| crystal | symmetry | functional | remark | result | observed |
|---|---|---|---|---|---|
| CrIn2Te6 | C2/m | r2SCAN+rVV10 | - | site magnetic moment (max.) 3.53 Bohr magnetons; Js 0.16 T; absolute DOS spin polarization at EF 69 %; magnetic energy difference ΔE = E_other − EFM (lowest-energy other order) 18 meV per magnetic atom | - |
| GeNbO | Amm2 | r²SCAN | the magnetic order is undecided | site magnetic moment (max.) 0.09 Bohr magnetons; Js 0.00 T; absolute DOS spin polarization at EF 2 % | - |
| Nb2RuO6 | I4/mmm | r²SCAN | the magnetic order is undecided | site magnetic moment (max.) 0.38 Bohr magnetons; Js 0.00 T; absolute DOS spin polarization at EF 0.00 %; magnetic energy difference ΔE = E_other − EFM (lowest-energy other order) -1 meV per magnetic atom | - |
| Au2FeZr5 | Fmmm | r²SCAN | - | site magnetic moment (max.) 2.66 Bohr magnetons; Js 0.00 T; absolute DOS spin polarization at EF 0.00 %; magnetic energy difference ΔE = E_other − EFM (lowest-energy other order) -26 meV per magnetic atom | - |
| TaCoZn3N4 | P2_1/c | r²SCAN | - | site magnetic moment (max.) 1.77 Bohr magnetons; Js 0.00 T; magnetic energy difference ΔE = E_other − EFM (lowest-energy other order) -4 meV per magnetic atom | - |
| TiSrO2 | P4mm | r2SCAN+U | - | site magnetic moment (max.) 0.89 Bohr magnetons; Js 0.00 T; absolute DOS spin polarization at EF 0.00 %; magnetic energy difference ΔE = E_other − EFM (lowest-energy other order) -84 meV per magnetic atom | - |
| olivine magnesium manganese silicate | - | r2SCAN+U+rVV10 | - | site magnetic moment (max.) 4.23 Bohr magnetons; Js 0.00 T; magnetic energy difference ΔE = E_other − EFM (lowest-energy other order) -15 meV per magnetic atom | - |
| FeMn6 | I4/mmm | r²SCAN | - | site magnetic moment (max.) 3.87 Bohr magnetons; Js 0.00 T; absolute DOS spin polarization at EF 0.00 % | - |
| UTi2O6 | C2/m | r2SCAN+U | the magnetic order is undecided | site magnetic moment (max.) 1.68 Bohr magnetons; Js 0.21 T; magnetic energy difference ΔE = E_other − EFM (lowest-energy other order) 0.0 meV per magnetic atom | - |
| AlCo2Li | I4/mmm | r²SCAN | - | site magnetic moment (max.) 1.39 Bohr magnetons; Js 0.63 T; absolute DOS spin polarization at EF 0.00 % | - |
| BiCo5Ti | P3 | r²SCAN | the magnetic order is undecided | site magnetic moment (max.) 1.96 Bohr magnetons; Js 0.87 T; absolute DOS spin polarization at EF 58 %; magnetic energy difference ΔE = E_other − EFM (lowest-energy other order) 0.0 meV per magnetic atom | - |
| Ta9B16N25 | P3 | r²SCAN | - | site magnetic moment (max.) 0.08 Bohr magnetons; Js 0.04 T; absolute DOS spin polarization at EF 9 %; magnetic energy difference ΔE = E_other − EFM (lowest-energy other order) 6.8 meV per magnetic atom | - |
| Ni2CuC2 | P-3m1 | r2SCAN+rVV10 | the magnetic order is undecided | site magnetic moment (max.) 0.83 Bohr magnetons; Js 0.31 T; absolute DOS spin polarization at EF 65 %; magnetic energy difference ΔE = E_other − EFM (lowest-energy other order) 0.0 meV per magnetic atom | - |
| CoFeGe2 | R3m | r²SCAN | the magnetic order is undecided | site magnetic moment (max.) 3.05 Bohr magnetons; Js 0.00 T; absolute DOS spin polarization at EF 0.00 %; magnetic energy difference ΔE = E_other − EFM (lowest-energy other order) 0.0 meV per magnetic atom | - |
| Na2FeIrO6 | R-3 | r2SCAN+U | the magnetic order is undecided | site magnetic moment (max.) 3.93 Bohr magnetons; Js 0.32 T; absolute DOS spin polarization at EF 100 %; magnetic energy difference ΔE = E_other − EFM (lowest-energy other order) 2 meV per magnetic atom | - |
| Co3Ta2Si | P6_3/mmc | r²SCAN | the magnetic order is undecided | site magnetic moment (max.) 0.08 Bohr magnetons; Js 0.06 T; absolute DOS spin polarization at EF 12 %; magnetic energy difference ΔE = E_other − EFM (lowest-energy other order) 0.0 meV per magnetic atom | - |
| CuCo2Ge3 | C2/m | r²SCAN | - | site magnetic moment (max.) 0.70 Bohr magnetons; Js 0.00 T; absolute DOS spin polarization at EF 0.00 %; magnetic energy difference ΔE = E_other − EFM (lowest-energy other order) -6 meV per magnetic atom | - |
| NiCoGe | Pnma | r²SCAN | - | site magnetic moment (max.) 1.47 Bohr magnetons; Js 0.00 T; absolute DOS spin polarization at EF 0.00 %; magnetic energy difference ΔE = E_other − EFM (lowest-energy other order) -5 meV per magnetic atom | - |
| Cr12O17 | C2 | r2SCAN+U | - | site magnetic moment (max.) 2.52 Bohr magnetons; magnetic energy difference ΔE = E_other − EFM (lowest-energy other order) -66 meV per magnetic atom | - |
| V5O6 | P3_112 | r²SCAN | - | site magnetic moment (max.) 1.89 Bohr magnetons; Js 0.00 T; magnetic energy difference ΔE = E_other − EFM (lowest-energy other order) -270 meV per magnetic atom | - |
| FeCrGe | F-43m | r²SCAN | - | site magnetic moment (max.) 2.57 Bohr magnetons; Js 0.05 T; absolute DOS spin polarization at EF 63 %; magnetic energy difference ΔE = E_other − EFM (lowest-energy other order) -107 meV per magnetic atom | - |
| PdFeMg2Ge2 | P4/nmm | r²SCAN | the magnetic order is undecided | site magnetic moment (max.) 2.85 Bohr magnetons; absolute DOS spin polarization at EF 16 % | - |
| AuPt2Pd | Pmma | r²SCAN | the magnetic order is undecided | site magnetic moment (max.) 0.27 Bohr magnetons; Js 0.08 T; absolute DOS spin polarization at EF 12 %; magnetic energy difference ΔE = E_other − EFM (lowest-energy other order) 0.0 meV per magnetic atom | - |
| Al3CuO6 | P2_1/c | r²SCAN | - | site magnetic moment (max.) 0.90 Bohr magnetons; Js 0.00 T; magnetic energy difference ΔE = E_other − EFM (lowest-energy other order) -105 meV per magnetic atom | - |
| Heusler compound CrRu2Si | - | r²SCAN | - | site magnetic moment (max.) 2.24 Bohr magnetons; Js 0.00 T; magnetic energy difference ΔE = E_other − EFM (lowest-energy other order) -71 meV per magnetic atom | - |
| La2NiMnO6 (lanthanum nickel manganite) | P-1 | PBE0 | - | site magnetic moment (max.) 2.54 Bohr magnetons; Js 0.16 T | La2NiMnO6 (double perovskite): ordered moment = 3 μB (ceramic, for Mn, neutron diffraction); La2NiMnO6 (double perovskite, P21/c): saturation moment per atom = 0.496 μB (ceramic, low temperature) |
| FeCo2CuO5 | Cmcm | r2SCAN+U | - | site magnetic moment (max.) 3.64 Bohr magnetons; Js 0.00 T; magnetic energy difference ΔE = E_other − EFM (lowest-energy other order) -57 meV per magnetic atom | - |
| RhBa3Se5 | P6_3/mcm | r²SCAN | the magnetic order is undecided | site magnetic moment (max.) 0.45 Bohr magnetons; Js 0.04 T; absolute DOS spin polarization at EF 81 %; magnetic energy difference ΔE = E_other − EFM (lowest-energy other order) 5 meV per magnetic atom | - |
| AlMn2Cr2 | R-3m | r²SCAN | - | site magnetic moment (max.) 3.52 Bohr magnetons; Js 0.00 T; absolute DOS spin polarization at EF 0.00 %; magnetic energy difference ΔE = E_other − EFM (lowest-energy other order) -275 meV per magnetic atom | - |
| Ca2YP | P4mm | r²SCAN | the magnetic order is undecided | site magnetic moment (max.) 0.05 Bohr magnetons; Js 0.03 T; absolute DOS spin polarization at EF 16 % | - |
| Au3RuP3 | Pm | r2SCAN+rVV10 | the magnetic order is undecided | site magnetic moment (max.) 0.33 Bohr magnetons; Js 0.00 T; absolute DOS spin polarization at EF 0.00 %; magnetic energy difference ΔE = E_other − EFM (lowest-energy other order) -1 meV per magnetic atom | - |
| WRuCu2O6 | P-1 | r²SCAN | - | site magnetic moment (max.) 0.59 Bohr magnetons; Js 0.00 T; magnetic energy difference ΔE = E_other − EFM (lowest-energy other order) -8 meV per magnetic atom | - |